{"formula": "PtCuO2", "sg": "#119", "case": "temperature: 300, grain: 50", "xc": "Boltzmann equation in r2SCAN+U", "remark": "without scattering by spins", "mean lattice thermal conductivity in r2SCAN+U at 300 K in grains of 50 nm [W/(m K)]": 5.8}